DFT results

Sr3Fe2PbO9 (P-3m1) was studied in mBEEF, where its density of states within about 0.4 eV of the Fermi energy equals 0.099 states/eV per atom, its degree of spin polarisation around E_F equals 73.68 % and its largest on-site spin moment equals 3.422 μ_B.

Within HSE06 hybrid DFT, AgCu2PS4 (Pmn21) is found to have a calculated bandgap of 2.4 eV.